First-principles data

[hybrid DFT (HSE06)] CoPt8(100) surface in I4/mmm, No. 139, 16.5 Å film: D(E) averaged from about 0.2 eV below to about 0.2 eV above EF = 0.594 states/eV per atom, spin polarization near the Fermi level = -8.46 %, maximum spin magnetic moment on a single atom = 2.531 Bohr magnetons
[DFT (PBEsol)] PtCu5Zn6(001) surface in Immm, No. 71, 5.7 Å film: D(E) averaged from about 0.2 eV below to about 0.2 eV above EF = 0.336 states/eV per atom